Simulation summary

compound  symmetry  theory  density of states at the Fermi level [per eV per atom]
tetragonal Sr2Zn4GaSn3  P-4m2  r2SCAN  0.24